DFT results

Formula  Case  Theory  Remark  Isotropic part a_iso of the ¹⁸¹Ta hyperfine tensor [MHz]
gallium arsenide  Ta on the Ga site (TaGa), charge 0, spin 1, about Td symmetry, nucleus: Ta with 4 As at 2.52 Å, part of the defect and with the most spin  DD-PBE0 on HSE06 geometries  transition-metal guests' couplings missed their lab check; much of the isotropic part may be the PAW potential's error; the PAW potential made test molecules' isotropic parts too large; the orbital term is left out, and may be large; the isotropic part lacks core polarization  -160